Calculated properties

## Sc4SiSe3 in I4/mmm, +2% axial strain in the [100] direction
DFT (PBEsol) results
remark: without LO-TO splitting
maximum zone-center phonon frequency (no LO-TO splitting): 362 1/cm

## Ga3AlP2Sb2 in P3m1, [11-20] axis strained by +2%, remaining dimensions unchanged
PET-OMat-S (machine-learned potential) results
remark: without LO-TO splitting
maximum zone-center phonon frequency (no LO-TO splitting): 395 1/cm

## AuIn2SbTe2 in I-4m2, at the lattice parameters of AgIn2SbTe2
DFT (r2SCAN) results
remark: without LO-TO splitting
maximum zone-center phonon frequency (no LO-TO splitting): 171 1/cm

## Au2TiAl in Fm-3m
DFT (PBEsol) results
remark: without LO-TO splitting
maximum zone-center phonon frequency (no LO-TO splitting): 225 1/cm